With GGA-PBEsol, we obtain for the Ba-Ir-Cu-Cd compound Ba₂IrCuCd₄ (space group Amm2) an electronic density of states near the Fermi level (within about 0.2 eV) of 0.513 states/eV per atom. With BLYP, we obtain for AuCuIn2Bi4 (space group P3m1) (remark: doubtful) an electronic density of states near the Fermi level (within about 0.2 eV) of 0.499 states/eV per atom. Calculations on Ce2CuRuSi2 (space group P-4m2) (+1.5% biaxial strain in the (001) plane) with DFT-LDA yield an electronic density of states near the Fermi level (within about 0.2 eV) of 2.456 states/eV per atom, a spin polarization near the Fermi level of 28.49 % and a largest single-site spin moment (m_max) of 0.333 μB. With GGA-PBEsol, we obtain for the Ag-Cu compound AgCu (space group P2₁/m) (uniaxial [001] strain of -1.5%) an electronic density of states near the Fermi level (within about 0.2 eV) of 0.311 states/eV per atom, a strain-induced change in total energy of 0.860 meV/atom and a uniaxial stress (+ tensile, − compressive) of -1.156 GPa. Calculations on the Co-Ni-Ag compound Co₈NiAg (space group P3m1) ((112̄0) biaxial strain, ε = +3%) with OFR2 yield an electronic density of states near the Fermi level (within about 0.2 eV) of 0.747 states/eV per atom, a spin polarization near the Fermi level of -61.05 % and a largest single-site spin moment (m_max) of 1.767 μB. Calculations on the scandium nickel boride Sc₂Ni₆B (space group Fm3̄m) (uniaxial [110] strain of +1.6%) with HSE yield an electronic density of states near the Fermi level (within about 0.2 eV) of 0.484 states/eV per atom, a strain-induced change in total energy of -2.954 meV/atom and a uniaxial stress (+ tensile, − compressive) of -1.272 GPa. With vdW-DF2, we obtain for the nickel cadmium zinc selenide Ni₂CdZnSe₄ (space group I4̄2m) an electronic density of states near the Fermi level (within about 0.2 eV) of 0.884 states/eV per atom. Calculations on the sodium lithium nickel hydride Na₂LiNiH₆ (space group Fm3̄m) (at 9 gigapascals) with r²SCAN+rVV10 yield an electronic density of states near the Fermi level (within about 0.2 eV) of 0.249 states/eV per atom. With GAM, we obtain for the titanium tantalum chromium silicide Ti₄TaCrSi₄ (space group P3m1) an electronic density of states near the Fermi level (within about 0.2 eV) of 0.788 states/eV per atom, a spin polarization near the Fermi level of 1.70 % and a largest single-site spin moment (m_max) of 2.390 μB. Calculations on AlIn₃Sb₃P (space group P3m1) with r²SCAN yield an electronic density of states near the Fermi level (within about 0.2 eV) of 0.033 states/eV per atom. With r²SCAN, we obtain for the Dy-Lu-Ni-Ga compound DyLuNi₂Ga₄ (space group Amm2) (remark: not the ground state) an electronic density of states near the Fermi level (within about 0.2 eV) of 0.655 states/eV per atom, a spin polarization near the Fermi level of -46.05 % and a largest single-site spin moment (m_max) of 4.843 μB. Calculations on the molybdenum platinum silicide MoPtSi (space group Cmmm) with r²SCAN yield an electronic density of states near the Fermi level (within about 0.2 eV) of 0.556 states/eV per atom. With r²SCAN, we obtain for the Co-Ir-Pd compound CoIr₂Pd₃ (space group R32) (at the lattice parameters of CoNi₂Pd₃) an electronic density of states near the Fermi level (within about 0.2 eV) of 1.218 states/eV per atom, a spin polarization near the Fermi level of 4.66 % and a largest single-site spin moment (m_max) of 2.053 μB. Calculations on the Sr-Mg-Cu compound SrMg₂Cu₂ (space group I4/mmm) with r²SCAN yield an electronic density of states near the Fermi level (within about 0.2 eV) of 0.509 states/eV per atom, a Hill shear modulus of 19.94 GPa, an isotropic Young's modulus in the Voigt–Reuss–Hill (VRH) scheme of 52.35 GPa, a single-crystal elastic constant C11 of 64.29 GPa, a single-crystal elastic constant C12 of 37.42 GPa and a single-crystal elastic constant C13 of 35.55 GPa. Calculations on the Ba-Rh-Pd-Sn compound Ba₂RhPdSn₄ (space group Amm2) ((100) biaxial strain, ε = +3%) with r²SCAN (remark: doubtful: the k-mesh, or the interpolation on it, may be too coarse) yield an electronic density of states near the Fermi level (within about 0.2 eV) of 0.462 states/eV per atom. Calculations on LaW2SiGeC (space group P4mm) with vdW-DF2 yield an electronic density of states near the Fermi level (within about 0.2 eV) of 0.462 states/eV per atom. With DFT-LDA, we obtain for AgInSn5 (space group P4/mmm) an electronic density of states near the Fermi level (within about 0.2 eV) of 0.521 states/eV per atom. With GGA-PBEsol, we obtain for the barium cobalt silicide BaCo₂Si (space group P6₃/mmc) ((0001) biaxial strain, ε = -3.6%) an electronic density of states near the Fermi level (within about 0.2 eV) of 1.140 states/eV per atom, a spin polarization near the Fermi level of -50.32 %, a largest single-site spin moment (m_max) of 0.440 μB, a magnetocrystalline anisotropy energy density (positive for an easy axis) of -0.186 MJ/m³, an orbital magnetic moment μ_L of the most magnetic species of 0.018 μB and a strain-induced change in total energy of 39.23 meV/atom. Calculations on the Mn-Cd compound MnCd₂ (space group P4/mmm) (at the lattice parameters of MnAl₂) with GGA-PBEsol yield an electronic density of states near the Fermi level (within about 0.2 eV) of 0.864 states/eV per atom, a spin polarization near the Fermi level of -51.73 %, a Hill shear modulus of 77.63 GPa, an isotropic Young's modulus in the Voigt–Reuss–Hill (VRH) scheme of 209.3 GPa, a single-crystal elastic constant C11 of 390.4 GPa and a single-crystal elastic constant C12 of 98.35 GPa. With r²SCAN+SOC, we obtain for Sc2Cu2Al2InSn (space group Cmmm) (+2.25% biaxial strain in the (100) plane, other dimensions held) an electronic density of states near the Fermi level (within about 0.2 eV) of 0.431 states/eV per atom. Calculations on CeGa (space group Cmcm) with r²SCAN+SOC yield an electronic density of states near the Fermi level (within about 0.2 eV) of 1.265 states/eV per atom, a largest single-site spin moment (m_max) of 0.917 μB and a maximum on-site orbital magnetic moment (absolute value) of 0.189 μB. With WC+SOC, we obtain for Ga₄InAlCu₂La₂ (space group Pmm2) (+1.5% biaxial strain in (100), no Poisson relaxation) an electronic density of states near the Fermi level (within about 0.2 eV) of 0.301 states/eV per atom. With LDA (VWN), we obtain for the Ti-Co compound Ti₃Co₇ (space group C2/m) an electronic density of states near the Fermi level (within about 0.2 eV) of 1.150 states/eV per atom. With optB88-vdW, we obtain for TaZnGa2 (space group P4/mmm) an electronic density of states near the Fermi level (within about 0.2 eV) of 0.503 states/eV per atom.